DFT results

Crystal	Symmetry	Case	Method	Remark	Surface energy per unit area [J m⁻²]	experimental value
Ti4GeB2N2	P-6m2	(20-23) surface	r2SCAN	-	2.1	-
(0001)-oriented hexagonal Ti2Be3Ge surface	P63/mmc, no. 194	-	r2SCAN	-	2.0	-
(102)-oriented tetragonal AgZn2InTe4 surface	I-42m, no. 121	-	r2SCAN+rVV10	-	0.4	-
(111)-oriented orthorhombic CoNiB surface	Fmmm, no. 69	-	r2SCAN	-	2.7	-
(001)-oriented triclinic ordered K2Te1.5S1.5 surface	P1, no. 1	-	r2SCAN+rVV10	-	0.3	-
(0001)-oriented rhombohedral ordered Ga0.5Al1.5O3 surface	R-3, no. 148	-	r2SCAN	-	1.5	-
(211)-oriented tetragonal RuPdAl2 surface	P4/mmm, no. 123	-	r2SCAN	-	2.2	-
(01-12)-oriented trigonal Ta3BC2 surface	P-3m1, no. 164	-	r2SCAN	-	1.7	-
(21-30)-oriented hexagonal Hf3Se4 surface	P63/m, no. 176	-	r2SCAN	-	0.8	-
(01-15)-oriented rhombohedral Cs2LiAs7 surface	R3m, no. 160	-	r2SCAN+rVV10	perhaps lowered by a distortion	0.3	-
rhombohedral silicon carbide (SiC)	R-3m, no. 166	(0001) facet	r2SCAN	-	3.4	SiC (hexagonal, P63mc): mean surface energy = 3 J/m²
(01-14)-oriented trigonal PbBiTe4 surface	P-3m1, no. 164	-	r2SCAN	-	0.3	-
Rb5Cu5O8(O2)2	C2/m	(11-2) surface	r2SCAN+U	-	0.2	-
(111)-oriented monoclinic silver antimony sulfide surface	C2/c, no. 15	-	r2SCAN+rVV10	-	0.4	-
(172)-oriented orthorhombic MgGa4Se7 surface	Imm2, no. 44	-	r2SCAN	-	0.5	-
monoclinic chlorofluoromethane (CH2ClF)	P21, no. 4	(10-3) facet	r2SCAN+rVV10	-	0.1	-